The (10-12) facet of titanium niobium boride TiNbB4 in P6/mmm, no. 191 was studied in RPBE, where its adsorption energy of N by RPBE equals -0.96 eV.